transition-state theory on rev-vdW-DF2//r²SCAN+rVV10 run on NH2/NH-terminated amorphous Si3N4 (4.3 NH2/nm², 4.3 NH/nm²), reaction N-H* + Ge2H6 → N-GeH2(GeH3)* + H2, lateral cell area 1.16 nm², under 10 Pa of gas (remark: this method missed its lab check on sticking probabilities; its edge-sharing tetrahedra may be unusually reactive; one patch of a glass that a learned potential made; the slab has a lower form; with estimated vibrations) finished: log10 of the net rate per site in s⁻¹ at 150 °C, ignoring competing reactions = -15.5, log10 of the net rate per site in s⁻¹ at 250 °C, ignoring competing reactions = -12.4, log10 of the net rate per site in s⁻¹ at 350 °C, ignoring competing reactions = -10.2, log10 of the net rate per site in s⁻¹ at 450 °C, ignoring competing reactions = -8.7
transition-state theory on rev-vdW-DF2//r²SCAN+rVV10 run on clean Ru(0001) surface, reaction MoO2Cl2 → MoOCl2* + O* at a full inhibitor layer of 3-hexyne (bound by hexyne → C6H9* + ½ H2; 3.2 per nm²), lateral cell area 1.57 nm², under 10 Pa of gas (remark: not checked against measurements; from a constrained structure, not a true saddle; the inhibitors move aside, over an unknown barrier; the product can fall back, so it assumes a further step that takes 1 s; the top may be a constrained point on the way into the layer; with estimated vibrations) finished: log10 of the net rate per site in s⁻¹ at 250 °C, ignoring competing reactions = -9.6, log10 of the net rate per site in s⁻¹ at 400 °C, ignoring competing reactions = -10.5, log10 of the net rate per site in s⁻¹ at 550 °C, ignoring competing reactions = -11.0
transition-state theory on optB88-vdW//r²SCAN+rVV10 run on clean W(110) surface, reaction Mo(NtBu)2(NMe2)2 → Mo(NtBu)(NMe2)2* + NtBu* (Mo(NtBu)2(NMe2)2 = bis(tert-butylimido)bis(dimethylamido)molybdenum) at a full inhibitor layer of acetic acid (bound by AcOH → C2H3O2* + ½ H2; 7.4 per nm²), lateral cell area 1.48 nm², under 10 Pa of gas (remark: not checked against measurements; a surface atom is drawn up, over an unknown barrier; from a constrained structure, not a true saddle; the final products' energy is unknown; with estimated vibrations) finished: log10 of the net rate per site in s⁻¹ at 150 °C, ignoring competing reactions = -91.5, log10 of the net rate per site in s⁻¹ at 250 °C, ignoring competing reactions = -75.3, log10 of the net rate per site in s⁻¹ at 350 °C, ignoring competing reactions = -64.2
transition-state theory on optB88-vdW//r²SCAN+rVV10 run on amorphous SiO2 with 4.1×10¹⁴ OH/cm², reaction O-H* + AlCl3 → O-AlCl2* + HCl, lateral cell area 1.45 nm², under 10 Pa of gas (remark: r2SCAN+rVV10 missed its lab check on sticking probabilities; one patch of a glass that a learned potential made; the adsorbed and transition states count from slightly different forms of the surface; the slab has a lower form) finished: log10 of the net rate per site in s⁻¹ at 150 °C, ignoring competing reactions = 4.0, log10 of the net rate per site in s⁻¹ at 250 °C, ignoring competing reactions = 4.3, log10 of the net rate per site in s⁻¹ at 350 °C, ignoring competing reactions = 4.3, log10 of the net rate per site in s⁻¹ at 450 °C, ignoring competing reactions = 4.2
transition-state theory on HSE06-D3(BJ)//r²SCAN+rVV10 run on amorphous Ta2O5 with 4.7×10¹⁴ OH/cm², reaction MoOCl4 → MoOCl3* + Cl* (with one of the surface's O pulled off it and onto the Mo), lateral cell area 1.27 nm², under 10 Pa of gas (remark: r2SCAN+rVV10 missed its lab check on sticking probabilities; a lower path may exist; includes a surface proton's move; one patch of a glass that a learned potential made; other bonds change too; the product can fall back, so it assumes a further step that takes 1 s; the slab has a lower form; with estimated vibrations) finished: log10 of the net rate per site in s⁻¹ at 150 °C, ignoring competing reactions = 4.1, log10 of the net rate per site in s⁻¹ at 250 °C, ignoring competing reactions = 3.5, log10 of the net rate per site in s⁻¹ at 350 °C, ignoring competing reactions = 2.8, log10 of the net rate per site in s⁻¹ at 450 °C, ignoring competing reactions = 1.1
transition-state theory on HSE06-D3(BJ)//r²SCAN+rVV10 run on amorphous HfO2 with 6.7×10¹⁴ OH/cm², reaction C11H19O2* + H* → Hthd at a full inhibitor layer of 2,2,6,6-tetramethyl-3,5-heptanedione (enol) (bound by Hthd + OH* → C11H19O2* + H2O; 1.7 per nm²), 1.19 nm² surface unit cell (remark: r2SCAN+rVV10 missed its lab check on layers' densities and losses; one patch of a glass that a learned potential made) finished: log10 of the net rate per site in s⁻¹ at 150 °C, ignoring competing reactions = -3.4, log10 of the net rate per site in s⁻¹ at 250 °C, ignoring competing reactions = 0.5, log10 of the net rate per site in s⁻¹ at 350 °C, ignoring competing reactions = 2.6, log10 of the net rate per site in s⁻¹ at 450 °C, ignoring competing reactions = 4.1
transition-state theory on rev-vdW-DF2//r²SCAN+rVV10 run on Cu2O(100) with 5.6 bridging OH per nm² (a model of copper's native oxide), reaction O-H* + Ru(EtCp)(dmpd) → O-Ru(dmpd)* + EtCpH (Ru(EtCp)(dmpd) = (2,4-dimethylpentadienyl)(ethylcyclopentadienyl)ruthenium), 1.43 nm² cell, gas at 10 Pa (remark: this method missed its lab check on sticking probabilities; a higher saddle may lie on the way; an upper limit; crowded by its periodic images; with estimated vibrations) finished: log10 of the net rate per site in s⁻¹ at 150 °C, ignoring competing reactions = -13.8, log10 of the net rate per site in s⁻¹ at 250 °C, ignoring competing reactions = -11.4, log10 of the net rate per site in s⁻¹ at 350 °C, ignoring competing reactions = -9.8, log10 of the net rate per site in s⁻¹ at 450 °C, ignoring competing reactions = -8.7
transition-state theory on ωB97M-V//r²SCAN+rVV10 run on amorphous Al2O3 with 7.2×10¹⁴ OH/cm², reaction O-H* + Ti(NMe2)4 → O-Ti(NMe2)3* + HNMe2 (Ti(NMe2)4 = tetrakis(dimethylamido)titanium), lateral cell area 1.11 nm², under 10 Pa of gas (remark: r2SCAN+rVV10 missed its lab check on sticking probabilities; one patch of a glass that a learned potential made; other bonds change too; the slab has a lower form) finished: log10 of the net rate per site in s⁻¹ at 150 °C, ignoring competing reactions = 4.2, log10 of the net rate per site in s⁻¹ at 250 °C, ignoring competing reactions = 4.0, log10 of the net rate per site in s⁻¹ at 350 °C, ignoring competing reactions = 2.6, log10 of the net rate per site in s⁻¹ at 450 °C, ignoring competing reactions = 1.3